Calculated properties

crystal	symmetry	functional	magnetic moment [μB/atom]
RuAl2Si	P42/mnm	DFT-r2SCAN	0.0
CuMgFeO3	P21/c	r2SCAN+U	0.0
MgCoC	Pnma	DFT-r2SCAN	0.0
Mn2Sc2SiF6	Fd-3m	r2SCAN+U	0.9
LaSc(BH4)6	Fm-3	r2SCANh	0.0
BiPa2S6	P-3	r2SCAN+rVV10	0.0
Mn5GeO12	Cmmm	r2SCAN+U	0.0
Al(N3)3	Pm-3m	DFT-r2SCAN	0.0